{"compound": "antipolar orthorhombic (Pbca) ZrO2 with Ba on 6.25% of the cation sites and Ta on 12.5% of the cation sites", "system": "stress-free, one quasi-random Zr26Ta4Ba2O64 cell", "method": "r2SCAN+rVV10", "remark": "not checked against measurements", "energy relative to the polar orthorhombic Pca2_1 phase [meV per formula unit]": -15.3}
{"compound": "Sc/V co-doped tetragonal ZrO₂ (P42/nmc) with 6.25% Sc and 6.25% V on the cation sites", "system": "σ = 0, single SQS configuration, Zr₂₈Sc₂V₂O₆₄", "method": "GGA-PBEsol", "remark": "the same calculation in r2SCAN+rVV10 missed its lab check", "energy relative to the polar orthorhombic Pca2_1 phase [meV per formula unit]": -16.1}
{"compound": "antipolar orthorhombic (Pbca) HfO2 with Mg on 3.12% of the cation sites and Ta on 6.25% of the cation sites", "system": "stress-free, one quasi-random Hf29Ta2MgO64 cell", "method": "DFT-LDA", "remark": "not checked against measurements", "energy relative to the polar orthorhombic Pca2_1 phase [meV per formula unit]": -18.0}
{"compound": "Y/V co-doped tetragonal ZrO₂ (P42/nmc) with 9.38% Y and 9.38% V on the cation sites", "system": "σ = 0, single SQS configuration, Zr₂₆Y₃V₃O₆₄", "method": "DFT-LDA", "remark": "the same calculation in r2SCAN+rVV10 missed its lab check; the polar phase is strongly distorted", "energy relative to the polar orthorhombic Pca2_1 phase [meV per formula unit]": -50.5}
{"compound": "Eu-doped monoclinic HfO₂ (P21/c) with Eu on 18.8% of cation sites and charge-compensating vacancies on 4.69% of O sites", "system": "σ = 0, single SQS configuration, Hf₂₆Eu₆O₆₁", "method": "DFT-LDA", "remark": "not checked against measurements; the polar phase is strongly distorted; a more distorted form of the stress-free polar phase is lower", "energy relative to the polar orthorhombic Pca2_1 phase [meV per formula unit]": -29.3}
{"compound": "Mg-doped monoclinic Hf₀.₇₅Zr₀.₂₅O₂ (P21/c) with Mg on 3.12% of cation sites and charge-compensating vacancies on 1.56% of O sites", "system": "σ = 0, single SQS configuration, Hf₂₃Zr₈MgO₆₃", "method": "r²SCAN", "remark": "not checked against measurements", "energy relative to the polar orthorhombic Pca2_1 phase [meV per formula unit]": -57.2}
{"compound": "antipolar o-Hf₀.₅Zr₀.₅O₂ (Pbca) with 9.38% of cation sites occupied by Y and 9.38% by V", "system": "σ = 0, single SQS configuration, Hf₁₃Zr₁₃Y₃V₃O₆₄", "method": "DFT-LDA", "remark": "not checked against measurements; the polar phase is strongly distorted", "energy relative to the polar orthorhombic Pca2_1 phase [meV per formula unit]": 2.4}
{"compound": "monoclinic P21/c phase of HfO₂ with 6.25% of its cations replaced by Sr, one adjacent cation plane after another along the c axis of the polar phase, and 3.12% of its O atoms removed for charge neutrality", "system": "no external stress, supercell composition Hf₃₀Sr₂O₆₂", "method": "GGA-PBEsol", "remark": "not checked against measurements", "energy relative to the polar orthorhombic Pca2_1 phase [meV per formula unit]": -48.0}
{"compound": "monoclinic (P21/c) ZrO2 with Al on 3.12% of the cation sites and V on 3.12% of the cation sites", "system": "stress-free, one quasi-random Zr30AlVO64 cell", "method": "DFT-LDA", "remark": "not checked against measurements", "energy relative to the polar orthorhombic Pca2_1 phase [meV per formula unit]": -39.8}
{"compound": "non-polar orthorhombic (Pbcn) HfO2 with La on 6.25% of the cation sites and H on 3.12% of the anion sites", "system": "stress-free, one quasi-random Hf30La2O62H2 cell", "method": "r2SCAN+rVV10", "remark": "not checked against measurements", "energy relative to the polar orthorhombic Pca2_1 phase [meV per formula unit]": 66.5}
{"compound": "AFE Pbca Hf₀.₅Zr₀.₅O₂ containing substitutional C (3.12% of anion sites) and compensating O vacancies (3.12% of O sites)", "system": "σ = 0, single SQS configuration, Hf₁₆Zr₁₆C₂O₆₀", "method": "r²SCAN", "remark": "not checked against measurements", "energy relative to the polar orthorhombic Pca2_1 phase [meV per formula unit]": -5.1}
{"compound": "Gd-doped monoclinic Hf₀.₇₅Zr₀.₂₅O₂ (P21/c) with Gd on 6.25% of cation sites and charge-compensating vacancies on 1.56% of O sites", "system": "σ = 0, single SQS configuration, Hf₂₃Zr₇Gd₂O₆₃", "method": "HSE06 on r2SCAN+rVV10 geometries", "remark": "not checked against measurements", "energy relative to the polar orthorhombic Pca2_1 phase [meV per formula unit]": -58.1}
{"compound": "antipolar o-ZrO₂ (Pbca) with 6.25% of cation sites occupied by Sr and 6.25% by Mo", "system": "σ = 0, single SQS configuration, Zr₂₈Sr₂Mo₂O₆₄", "method": "DFT-LDA", "remark": "not checked against measurements", "energy relative to the polar orthorhombic Pca2_1 phase [meV per formula unit]": -10.4}
{"compound": "antipolar orthorhombic (Pbca) HfO2 with Y on 3.12% of the cation sites and V on 3.12% of the cation sites", "system": "stress-free, one quasi-random Hf30YVO64 cell", "method": "r²SCAN", "remark": "not checked against measurements", "energy relative to the polar orthorhombic Pca2_1 phase [meV per formula unit]": -8.4}
{"compound": "antipolar o-HfO₂ (Pbca) with 3.12% of cation sites occupied by Si and 3.12% by Ti", "system": "σ = 0, single SQS configuration, Hf₃₀SiTiO₆₄", "method": "GGA-PBEsol", "remark": "not checked against measurements", "energy relative to the polar orthorhombic Pca2_1 phase [meV per formula unit]": -3.3}
{"compound": "antipolar o-Hf₀.₅Zr₀.₅O₂ (Pbca) with 6.25% of cation sites occupied by Mg and 12.5% by Nb", "system": "σ = 0, single SQS configuration, Hf₁₃Zr₁₃Nb₄Mg₂O₆₄", "method": "r²SCAN", "remark": "not checked against measurements", "energy relative to the polar orthorhombic Pca2_1 phase [meV per formula unit]": -6.7}
{"compound": "antipolar o-Hf₀.₅Zr₀.₅O₂ (Pbca) with 6.25% of cation sites occupied by Al and 3.12% by W", "system": "σ = 0, single SQS configuration, Zr₁₅Hf₁₄Al₂WO₆₄", "method": "GGA-PBEsol", "remark": "not checked against measurements", "energy relative to the polar orthorhombic Pca2_1 phase [meV per formula unit]": 1.7}
{"compound": "antipolar orthorhombic Pbca Hf₀.₇₅Zr₀.₂₅O₂ with a titanium cation fraction of 6.25%", "system": "σ = 0, single SQS configuration, Hf₂₃Zr₇Ti₂O₆₄", "method": "r2SCAN+rVV10", "remark": "not checked against measurements", "energy relative to the polar orthorhombic Pca2_1 phase [meV per formula unit]": -16.3}
{"compound": "antipolar o-HfO₂ (Pbca) with 3.12% of cation sites occupied by Ca and 6.25% by Ta", "system": "σ = 0, single SQS configuration, Hf₂₉Ta₂CaO₆₄", "method": "DFT-LDA", "remark": "not checked against measurements", "energy relative to the polar orthorhombic Pca2_1 phase [meV per formula unit]": -18.7}
{"compound": "antipolar o-ZrO₂ (Pbca) with 3.12% of cation sites occupied by Zn and 3.12% by W", "system": "σ = 0, single SQS configuration, Zr₃₀ZnWO₆₄", "method": "HSE06 on r2SCAN+rVV10 geometries", "remark": "not checked against measurements", "energy relative to the polar orthorhombic Pca2_1 phase [meV per formula unit]": -5.3}
{"compound": "tetragonal (P42/nmc) Hf0.75Zr0.25O2 with Ga on 12.5% of the cation sites and compensating vacancies on 3.12% of the O sites", "system": "stress-free, one quasi-random Hf21Zr7Ga4O62 cell", "method": "GGA-PBEsol", "remark": "the same calculation in r2SCAN+rVV10 missed its lab check; the tetragonal cell is distorted, and is tetragonal only on average", "energy relative to the polar orthorhombic Pca2_1 phase [meV per formula unit]": -30.7}
{"compound": "antipolar o-ZrO₂ (Pbca) with 12.5% Tb cation substitution compensated by 3.12% vacancies on the O sublattice", "system": "σ = 0, single SQS configuration, Zr₂₈Tb₄O₆₂", "method": "DFT-LDA", "remark": "not checked against measurements; a more distorted form of the stress-free polar phase is lower", "energy relative to the polar orthorhombic Pca2_1 phase [meV per formula unit]": -19.6}
{"compound": "monoclinic P21/c phase of Hf₀.₇₅Zr₀.₂₅O₂ with 6.25% uncompensated vacancies on the O sublattice", "system": "σ = 0, single SQS configuration, Hf₂₄Zr₈O₆₀", "method": "GGA-PBEsol", "remark": "not checked against measurements", "energy relative to the polar orthorhombic Pca2_1 phase [meV per formula unit]": -40.7}
{"compound": "monoclinic (P21/c) HfO2 with Y on 6.25% of the cation sites, Gd on 6.25% of the cation sites and compensating vacancies on 3.12% of the O sites", "system": "stress-free, one quasi-random Hf28Y2Gd2O62 cell", "method": "r²SCAN", "remark": "not checked against measurements", "energy relative to the polar orthorhombic Pca2_1 phase [meV per formula unit]": -34.5}